compound	space group	system	theory	result
HfNb<sub>6</sub>Ta	No. 38	neutral tantalum on the niobium site (site 2 of 4), 32-atom supercell	r2SCAN+SOC	electronic DOS in a window of about ±0.4 eV centered on the Fermi energy 1.336 states/eV per atom
Bi<sub>2</sub>RuSc<sub>6</sub>	No. 189	-	DFT (LDA)	electronic DOS in a window of about ±0.4 eV centered on the Fermi energy 1.061 states/eV per atom
SrIrZnO5	C2/c	Cu substituting for Zn, 1 in 4	BEEF-vdW	electronic DOS in a window of about ±0.4 eV centered on the Fermi energy 0.540 states/eV per atom; spin polarization around the Fermi energy 2.73 %; cell spin magnetic moment 7.573 Bohr magnetons; largest local spin magnetic moment μ<sub>spin</sub> 0.950 Bohr magnetons
TiAl3	I4/mmm	Zr substituting for Ti (site 1 of 2), 12.5% Zr	mBEEF	electronic DOS in a window of about ±0.4 eV centered on the Fermi energy 0.362 states/eV per atom
B2 VRu	Pm-3m	Pd substituting for V, 12.5% Pd	EV93	electronic DOS in a window of about ±0.4 eV centered on the Fermi energy 1.354 states/eV per atom
Pt4Ni3Al2	C2/m	-	r2SCAN+rVV10	electronic DOS in a window of about ±0.4 eV centered on the Fermi energy 0.967 states/eV per atom
Ti4AuN3	#194	-	DFT (LDA)	electronic DOS in a window of about ±0.4 eV centered on the Fermi energy 0.441 states/eV per atom
SSe<sub>5</sub>Sn<sub>2</sub>Ta	No. 156	neutral sulfur on the selenium site (site 5 of 5), 36-atom supercell	HSE06+D3(BJ)	electronic DOS in a window of about ±0.4 eV centered on the Fermi energy 0.199 states/eV per atom
C<sub>4</sub>Ta<sub>4</sub>Ti<sub>3</sub>V	No. 156	niobium substituting for titanium (site 1 of 3), 1/12 substitution	r2SCAN+SOC	electronic DOS in a window of about ±0.4 eV centered on the Fermi energy 0.561 states/eV per atom
Cu<sub>4</sub>La<sub>3</sub>P<sub>4</sub>	No. 71	neutral interstitial carbon atom, 33-atom supercell	DFT-r2SCAN	electronic DOS in a window of about ±0.4 eV centered on the Fermi energy 0.317 states/eV per atom
CoRhRu	No. 156	-	DFT-HSE06	electronic DOS in a window of about ±0.4 eV centered on the Fermi energy 0.727 states/eV per atom; spin polarization around the Fermi energy -10.30 %; largest local spin magnetic moment μ<sub>spin</sub> 2.223 Bohr magnetons
BaGeSi	No. 38	-	DFT (LDA)	electronic DOS in a window of about ±0.4 eV centered on the Fermi energy 0.514 states/eV per atom
Al<sub>2</sub>Mo<sub>4</sub>NbPt	No. 6	-	DFT (LDA)	electronic DOS in a window of about ±0.4 eV centered on the Fermi energy 0.657 states/eV per atom
In5AlN2As4	P3m1	neutral H interstitial, 36-atom cell	DFT-r2SCAN	electronic DOS in a window of about ±0.4 eV centered on the Fermi energy 0.102 states/eV per atom
Nb<sub>4</sub>Ti<sub>5</sub>	No. 69	-	LDA (VWN)	electronic DOS in a window of about ±0.4 eV centered on the Fermi energy 1.692 states/eV per atom
LaCu4Ga6	P-6m2	-	DFT-HSE06	electronic DOS in a window of about ±0.4 eV centered on the Fermi energy 0.268 states/eV per atom
PrPd3S4	#223	-	OFR2	electronic DOS in a window of about ±0.4 eV centered on the Fermi energy 0.701 states/eV per atom; spin polarization around the Fermi energy 62.91 %; largest local spin magnetic moment μ<sub>spin</sub> 1.912 Bohr magnetons
PtS<sub>2</sub>Se<sub>2</sub>Ta	-	chlorine substituting for selenium (next to 2 Pt and 1 Ta) in a sheet, dopant: Cl, 6.25%	SOGGA	electronic DOS in a window of about ±0.4 eV centered on the Fermi energy 0.352 states/eV per atom
purple plague (Al<sub>2</sub>Au)	No. 225	-	MS-B86bl	electronic DOS in a window of about ±0.4 eV centered on the Fermi energy 0.295 states/eV per atom
monoclinic ReTa2S5Se	No. 8	neutral V_Ta defect, 36-atom supercell	r2SCAN+D3(BJ)	electronic DOS in a window of about ±0.4 eV centered on the Fermi energy 0.429 states/eV per atom
HfIr<sub>2</sub>Sc	No. 65	-	DFT-r2SCAN	electronic DOS in a window of about ±0.4 eV centered on the Fermi energy 0.480 states/eV per atom
Pt5GaBi	P4/mmm	Sn substituting for Bi, 1 in 4	DFT-r2SCAN	electronic DOS in a window of about ±0.4 eV centered on the Fermi energy 0.368 states/eV per atom
BrISc	No. 11	-	DFT (LDA)	electronic DOS in a window of about ±0.4 eV centered on the Fermi energy 0.730 states/eV per atom
HfS<sub>2</sub>SnTe<sub>2</sub>	No. 156	neutral vacant tellurium site (site 2 of 4), 36-atom supercell	MS-B86bl	electronic DOS in a window of about ±0.4 eV centered on the Fermi energy 0.382 states/eV per atom
In<sub>7</sub>Zn	No. 225	nickel substituting for zinc, 1/4 substitution	HISS	electronic DOS in a window of about ±0.4 eV centered on the Fermi energy 0.425 states/eV per atom
ordered NbSe<sub>1.5</sub>Te<sub>0.5</sub>	No. 187	chlorine substituting for tellurium, 1/6 substitution	DFT-r2SCAN	electronic DOS in a window of about ±0.4 eV centered on the Fermi energy 0.726 states/eV per atom
Al<sub>12</sub>W	No. 204	titanium substituting for aluminum, dopant: Ti, 4.17%	r2SCAN-L	electronic DOS in a window of about ±0.4 eV centered on the Fermi energy 0.394 states/eV per atom
GaIn<sub>2</sub>La<sub>3</sub>Rh<sub>2</sub>	No. 38	-	DFT-r2SCAN	electronic DOS in a window of about ±0.4 eV centered on the Fermi energy 0.714 states/eV per atom; VRH shear modulus G 20.84 GPa; VRH Young's modulus 56.16 GPa; highest Γ-point phonon frequency of the simulation cell 165.4 cm⁻¹; isotropic Poisson ratio (VRH) 0.347; v<sub>L</sub> (polycrystal) 3.414 km/s
Ba2MgPd4Sb3	P-4m2	neutral Sb-on-Pd antisite (site 1 of 3), 40-atom cell	r2SCAN+SOC	electronic DOS in a window of about ±0.4 eV centered on the Fermi energy 0.409 states/eV per atom
CaY2SnN	P4/mmm	neutral Ca-on-Y antisite, 30-atom cell	DFT-r2SCAN	electronic DOS in a window of about ±0.4 eV centered on the Fermi energy 0.360 states/eV per atom
BaHf3N4	P63/mmc	-	optPBE-vdW	electronic DOS in a window of about ±0.4 eV centered on the Fermi energy 0.271 states/eV per atom
AlGeY	No. 139	-	DFT-HSE06	electronic DOS in a window of about ±0.4 eV centered on the Fermi energy 0.354 states/eV per atom